amorphous InGaO_x (In/Ga = 3/1), In atom (bonded to 6 O; 2.36 Å from the defect) at an O vacancy (charge +2; the missing O was bonded to 4 In and 1 Ga; nearest metals Ga at 2.2 Å, In at 2.2 Å, In at 2.4 Å, In at 2.5 Å and In at 2.6 Å) | HSE06 on r2SCAN geometries (remark: such values missed their lab check, which had only other elements; a learned potential made the glass; includes a lasting rearrangement of the glass) | quadrupole coupling C_Q of ¹¹⁵In 119 MHz
SiMe3(NMe2) adsorbed on Si(100)-(2×1), with one F on each dimer atom, coverage 0.85 per nm², intact | HSE06-D3//r2SCAN+rVV10 (remark: not checked against measurements) | adsorption energy (negative if bound) -0.55 eV
Ru(0001) surface with a 1/4 ML p(2×2) oxygen adlayer in hcp hollow sites, surface Ru atom (bonded to H and 9 Ru, and to S of the adsorbate; 1.2 Å below the adsorbate-free surface's top heavy atom) beside reacted PhSH (split into C6H5S (on O and Ru) and H (on Ru)), coverage = 0.99/nm2 | r2SCAN+rVV10 (remark: other products may be lower) | bond length Ru-H 1.83 Å | shortest bond length Ru-Ru 2.57 Å | longest bond length Ru-Ru 2.78 Å | bond length Ru-S (to the adsorbate) 2.36 Å
Sn₂Rh [No. 64], r2SCAN-relaxed structure, b < c < a | r2SCAN + SOC + Boltzmann transport with a constant mean free path (remark: the same calculation in r2SCAN missed its lab check; so anisotropic that a polycrystal's value can lie far from the mean) | ordinary weak-field Hall coefficient at 295 K (negative if electron-like) (field along a) -1.46 ×10⁻¹⁰ m³/C | ordinary weak-field Hall coefficient at 295 K (negative if electron-like) (field along b) 11.5 ×10⁻¹⁰ m³/C | ordinary weak-field Hall coefficient at 295 K (negative if electron-like) (field along c) 8.08 ×10⁻¹⁰ m³/C | ordinary weak-field Hall coefficient at 295 K (negative if electron-like) (averaged over directions) 6.04 ×10⁻¹⁰ m³/C
β-Si3N4(0001) with 6.0 NH2 and 6.0 NH per nm², etch step (*N)2(*NH)SiF + H2O(g) → (*N)(*NH)SiF(OH) + *NH (H2O breaking the Si-N back bond (to *N)), 1.50 nm² cell | ωB97M-V//r2SCAN+rVV10 with a CCSD(T) cluster correction (remark: r2SCAN+rVV10 missed its lab check on barriers; a lower path may exist) | activation barrier (from the adsorbed state) 2.74 eV | transition-state energy (relative to the separated reactants) 2.33 eV | reverse barrier 1.92 eV
hydroxylated monoclinic ZrO₂(1̄11) surface bearing 4.5 bridging OH/nm², after 0.8 OH/nm² were substituted by Cl, reaction OH(surface) + HCl(g) → Cl(surface) + H2O(g), surface unit cell of 1.33 nm² | r2SCAN+rVV10 (remark: not checked against measurements) | mean reaction energy (from zero up to this coverage) -0.64 eV
a-SiO₂ with CH₃ bonded to surface Si at 4.1 groups/nm², C atom (in a molecule with no bond to the surface; bonded to 3 H and N; one of 8 alike) of intact adsorbed Zr(NMe2)4, coverage = 0.69/nm2 | PBEsol ΔSCF on r2SCAN+rVV10 geometries (remark: its lab check passed, but had no case like this; one small patch, and a learned potential made the glass) | core-level C 1s binding energy (from the vacuum level of the adsorbate-free surface, calibrated to one measured line) 290.12 eV
S at the asymmetric 52.2° grain boundary (3 -4 0)/(2 -11 10) (Σ75) in fcc Cu, lowest arrangement found, 8.34 solute atoms per nm² | DFT (r2SCAN) (remark: the solute changed the boundary's structure; a lower structure may exist) | shortest S-Cu distance 2.23 Å | mean Bader charge of the S solute atoms -0.79 e | mean Voronoi volume of the S solute atoms 14.1 Å³
NH₂NH on Mo(110) precovered with 1.7 ethylbenzene molecules per nm², 1.75 nm² cell, PhEt: ethylbenzene | r2SCAN+rVV10//rev-vdW-DF2 (remark: the same calculation in rev-vdW-DF2 missed its lab check on clean surfaces; the search may have missed a lower arrangement of the layer; the clean surface's cell may differ in width) | change in adsorption energy from the clean surface (positive if weaker) 0.25 eV
NiSi [No. 62], boron trapped by the silicon vacancy, B adjacent to 6 Ni and 2 Si, including the cost of creating the vacancy, alpha-rhombohedral boron as B source, elemental reservoir for the removed Si | r2SCAN+rVV10 on rescaled r2SCAN geometries (remark: not checked against measurements) | solution energy (without zero-point energy) 1.39 eV
ligand substitution [Fe(H₂O)₆]³⁺ + C₂H₄NO₂⁻ → [Fe(C₂H₄NO₂)(H₂O)₄]²⁺ + 2 H₂O in water, ligand, in any protonation state: acetohydroxamate | ωB97M-V/SMD//B3LYP-D4 with 12 explicit outer waters (remark: this method missed its lab check; the method's mean absolute error on like measurements is 1.8 log units) | log10 of the binding constant at 25 °C 11.7 | standard Gibbs energy of reaction at 25 °C -66.6 kJ/mol
[Pd(NH₃)₂(H₂O)₂]²⁺ + NH₃ ⇌ [Pd(NH₃)₃(H₂O)]²⁺ + H₂O in water | ωB97M-V/SMD//B3LYP-D4 with 12 explicit outer waters plus a DLPNO-CCSD(T) correction found without them (remark: the same calculation in ωB97M-V/SMD missed its lab check; the method's mean absolute error on like measurements is 2.3 log units) | log10 of the binding constant at 25 °C 10.6
pair of neutral In and Te atoms in vacuum, lowest state found, E(AB) − E(A) − E(B) | scalar-relativistic Hartree-Fock (remark: not checked against measurements) | interaction energy (2.4 Å apart) -0.899 eV
hydroxylated anatase TiO2(001), with 4.7 terminal OH per nm², etch step HF(g) → F (on 1 Ti) + H (on 1 O) (HF splitting its H-F bond, starting over Ti and O), 1.28 nm² cell | transition-state theory on ωB97M-V//r2SCAN+rVV10 (remark: not checked against measurements) | log10 of the rate of crossing the barrier in s⁻¹ (from the gas at 1 Torr, per free site, 250 °C) 4.4 | log10 of the rate of crossing the barrier in s⁻¹ (from the gas at 1 Torr, per free site, 600 °C) 3.9 | log10 of the rate constant of crossing the barrier in s⁻¹ (from the adsorbed state, 25 °C) 9.7 | log10 of the rate constant of crossing the barrier in s⁻¹ (from the adsorbed state, 250 °C) 10.7 | log10 of the rate constant of crossing the barrier in s⁻¹ (from the adsorbed state, 600 °C) 11.2
gas-phase reaction Cu(dmap)2 → Cu(CH3N(CH3)CH2CHO)(dmap) + CH3, dmap: 1-dimethylamino-2-propoxide | ωB97M(2)//PBE0-D3(BJ) (remark: not checked against measurements; a species has a lower, rearranged form) | reaction enthalpy at 298 K 251.6 kJ/mol
pair of neutral Rb and Sb atoms in vacuum, lowest state found, E(AB) − E(A) − E(B) | scalar-relativistic Hartree-Fock (remark: not checked against measurements) | interaction energy (1.3 Å apart) 79.49 eV | interaction energy (1.4 Å apart) 56.18 eV | interaction energy (1.5 Å apart) 39.87 eV | interaction energy (1.6 Å apart) 28.49 eV | interaction energy (1.8 Å apart) 15.01 eV | interaction energy (2 Å apart) 8.402 eV
CH₂NC(CH₃)NC adsorbed on the Ni (111) facet | rev-vdW-DF2 | shortest bond from adsorbate C to surface Ni 1.88 Å | shortest bond from adsorbate N to surface Ni 1.85 Å | longest C-N bond length within the adsorbate 1.43 Å | C-C bond length within the adsorbate 1.50 Å
clean α-Al₂O₃(0001) surface, etch step PF3(g) → F (on 1 Al) + PF2 (on 1 Al and 1 O) (PF3 breaking its P-F bond), 1.37 nm² supercell | r2SCAN+rVV10 | highest occupied level of the slab (before the step, relative to vacuum) -6.70 eV | lowest unoccupied level of the slab (before the step, relative to vacuum) -1.34 eV | change in the cell's outward dipole (at the transition state, from the surface before the step) -0.01 e Å
ZnF₂(110), reaction ZnBr* + F* + SiBr4(g) → ZnBr2* + SiFBr3(g) at a top Zn atom (originally bonded to 5 F), surface unit cell of 1.65 nm² | r2SCAN+rVV10 (remark: not checked against measurements) | reaction energy of the ligand's uptake -0.91 eV
monoclinic HfO₂ [No. 14], H in an interstitial position adjacent to N in an interstitial position (Hᵢ–Nᵢ), charge 0, C1 symmetry, local vibrational mode: the highest of 4, mainly a stretch of N-H | PBEsol at r2SCAN's lattice | harmonic wavenumber 3231 cm-1
AuSn [P63/mmc], slip by [0001] on (11-20), between atomic planes 2.18 Å apart | RPBE on r2SCAN geometries (remark: not checked against measurements) | unstable stacking fault energy (relaxed only along the normal) 379 mJ/m²
clean (110)-oriented RuAl surface, surface Ru atom (bonded to 6 Al and 4 Ru, and to 2 C and Ru of the adsorbate; 0.3 Å above the adsorbate-free surface's top heavy atom) beside reacted RuCp2 (split into C10H9Ru (on Al and Ru) and H (on Ru)), coverage = 1.00/nm2 | r2SCAN+rVV10 (remark: other products may be lower) | bond length Ru-Ru (to the adsorbate) 2.99 Å
glassy InGaZnO₄, O atom (bonded to 2 In, 1 Ga and 1 Zn; 3.97 Å from the defect) at interstitial H (charge -1; as H on metal; nearest metals Zn at 1.6 Å, In at 2.1 Å, Zn at 2.8 Å, In at 3.0 Å and Ga at 3.3 Å) | DFT (r2SCAN) (remark: such values missed their lab check; a learned potential made the glass; usually not the lowest form at this charge) | quadrupole coupling C_Q of ¹⁷O 3.28 MHz | field-gradient asymmetry η 0.68
CBr⁺ + Br + 2e⁻ channel in electron ionization of gaseous CBr₂ | r2SCAN-D4//ωB97X-D3(BJ) | thermochemical threshold energy at 0 K 11.71 eV
fluorinated silicate glass (SiOF) containing 7 at.% F (Si₃₆F₈O₆₈ cell), reaction Si-O + H2O → Si-OH + H-O of one molecule with one Si-O bond, at one 1.63 Å bond picked for a low transition state and for a low product, with the attacked Si bonded to 4 O, and the leaving O to 2 Si at an angle of 123° to the bond, in the product | r2SCAN+rVV10 (remark: the glass is a bond-switching model) | distance from the attacked Si to the leaving O 3.16 Å | distance from the attacked Si to the molecule's O 1.64 Å | distance from the molecule's O to the transferred H 1.70 Å | distance from the leaving O to the transferred H 0.98 Å
Rh₇Sc₄Ge₆ [No. 229], r²SCAN geometry | PBEsol + Boltzmann transport with a constant relaxation time (remark: the same calculation in r2SCAN missed its lab check on Hall coefficients for a constant mean free path) | ordinary weak-field Hall coefficient at 295 K (negative if electron-like) 1.32 ×10⁻¹⁰ m³/C
gaseous WSF3⁺, singlet, cation of: trifluorosulfidotungsten | ωB97X-D3(BJ) | W-S distance 2.047 Å | W-F distance (center to ligand) 1.798 Å | F-W-F angle 112 degrees | F-W-S angle 106 degrees
gas-phase reaction InMe2(iPr) → InHMe2 + propene | r2SCAN-D4//PBE0-D3(BJ) (remark: not checked against measurements) | activation enthalpy at 298 K (one step) 131.2 kJ/mol
P21/c ZrO₂ co-doped with 6.25% La on the cation sublattice and 3.12% F on the anion sublattice, zero stress, one Zr₃₀La₂O₆₂F₂ special quasirandom structure (SQS) | DFT (r2SCAN) (remark: not checked against measurements) | mean optical permittivity 4.76
a single Mo adatom on Ti(0001) | transition-state theory on RPBE with PBEsol's prefactor (remark: the same calculation in r2SCAN+rVV10 missed its lab check on barriers; functionals disagree on its spin; the prefactor is assumed, and may be tenfold off) | rate per path of exchange with a surface atom (25 °C) 6.2e-05 s⁻¹ | rate per path of exchange with a surface atom (100 °C) 0.13 s⁻¹ | rate per path of exchange with a surface atom (250 °C) 740 s⁻¹ | rate per path of exchange with a surface atom (400 °C) 91000 s⁻¹
aqueous cleavage of the Si-O bond of SiF3-OSO2OH (a cluster model of SiO2 in sulfuric acid) by OH⁻, microsolvated by 3 extra waters, 1 mol/L etchant, associative route | ωB97M-V/SMD//B3LYP-D4 (remark: this method missed its lab check; no saddle was found, so a constrained structure stands in for it) | electronic energy of the first transition state relative to the separated reactants (Si-O forms) -214.4 kJ/mol
amorphous MoO3 with 4.1 OH per nm² (a model of molybdenum's native oxide), reaction O-H* + MoOCl4 → O-MoCl4(OH)*, 1.46 nm² cell, gas at 10 Pa | transition-state theory on ωB97M-V//r2SCAN+rVV10 (remark: r2SCAN+rVV10 missed its lab check on sticking probabilities; an upper limit; from a constrained structure, not a true saddle; one patch of a glass that a learned potential made; with estimated vibrations) | log10 of the rate constant of the reaction from the adsorbed state in s⁻¹ (250 °C) -3.1